Formula & Case & Method & Remark & Result \\
\hline
β-Si3N4(0001) with mixed OH/NH termination (6.0 and 6.0 groups per nm², respectively) & bis(ethylcyclopentadienyl)ruthenium adsorbed on a full inhibitor layer of bis(dimethylamino)dimethylsilane (bound by SiMe2(NMe2)2 + H* → SiC4H12N* + C2H7N; 2.0 per nm²), slab cell with a surface area of 1.50 nm² & transition-state theory on HSE06-D3(BJ)//r²SCAN+rVV10 & not checked against measurements; the slab has a lower form; with estimated vibrations & log10 of the rate coefficient for molecular desorption in s⁻¹ at 150 °C 11.6; log10 of the rate coefficient for molecular desorption in s⁻¹ at 250 °C 12.9 \\
methylated amorphous SiO2 (a model of SiOCH), with 2.8 Si-CH3 and 1.4 OH per nm² & MoO2Cl2 adsorbed on a full inhibitor layer of acetylacetone (enol) (bound by Hacac + OH* → C5H7O2* + H2O; 0.7 per nm²), 1.45 nm² cell & transition-state theory on optB88-vdW//r²SCAN+rVV10 & not checked against measurements; one patch of a glass that a learned potential made; the slab may have a lower form; with estimated vibrations & log10 of the rate coefficient for molecular desorption in s⁻¹ at 250 °C 11.9; log10 of the rate coefficient for molecular desorption in s⁻¹ at 400 °C 12.9 \\
bare Cu(111) & tetrakis(tert-butoxo)hafnium adsorbed on a full inhibitor layer of aniline (bound by aniline → C6H6N* + ½ H2; 5.4 per nm²), 1.48 nm² cell & transition-state theory on optB88-vdW//r²SCAN+rVV10 & not checked against measurements; with estimated vibrations & log10 of the rate coefficient for molecular desorption in s⁻¹ at 150 °C 10.0; log10 of the rate coefficient for molecular desorption in s⁻¹ at 250 °C 12.1 \\
bare TiN(100) & bis(ethylcyclopentadienyl)ruthenium adsorbed on a full inhibitor layer of pivalic acid (bound by tBuCOOH → C5H9O2* + ½ H2; 3.9 per nm²), 1.78 nm² cell & transition-state theory on optB88-vdW//r²SCAN+rVV10 & not checked against measurements; its electronic state is in doubt; the reference layer relaxed to a lower form; with estimated vibrations & log10 of the rate coefficient for molecular desorption in s⁻¹ at 150 °C 11.2; log10 of the rate coefficient for molecular desorption in s⁻¹ at 250 °C 12.6 \\
bare W(110) & Mo(CO)6 adsorbed on a full inhibitor layer of butyltrihydroxysilane (bound by Si(nBu)(OH)3 → SiC4H11O3* + ½ H2; 5.4 per nm²), 1.48 nm² cell & transition-state theory on optB88-vdW//r²SCAN+rVV10 & not checked against measurements; with estimated vibrations & log10 of the rate coefficient for molecular desorption in s⁻¹ at 150 °C 11.0; log10 of the rate coefficient for molecular desorption in s⁻¹ at 250 °C 12.1; log10 of the rate coefficient for molecular desorption in s⁻¹ at 350 °C 12.7 \\
bare Ru(0001) & trimethylaluminium adsorbed on a full inhibitor layer of butanethiol (bound by BuSH → C4H9S* + ½ H2; 5.7 per nm²), less one molecule per cell,, 1.57 nm² cell & transition-state theory on rev-vdW-DF2//r²SCAN+rVV10 & not checked against measurements; with estimated vibrations & log10 of the rate coefficient for molecular desorption in s⁻¹ at 150 °C 12.8 \\
amorphous Al2O3 surface with an OH density of 7.2 nm⁻² & tricarbonyl(trimethylenemethane)ruthenium adsorbed on a full inhibitor layer of acetylacetone (enol) (bound by Hacac + OH* → C5H7O2* + H2O; 3.6 per nm²), slab cell with a surface area of 1.11 nm² & transition-state theory on optB88-vdW//r²SCAN+rVV10 & not checked against measurements; one patch of a glass that a learned potential made; the slab has a lower form; with estimated vibrations & log10 of the rate coefficient for molecular desorption in s⁻¹ at 150 °C 10.2; log10 of the rate coefficient for molecular desorption in s⁻¹ at 250 °C 11.7; log10 of the rate coefficient for molecular desorption in s⁻¹ at 350 °C 12.6 \\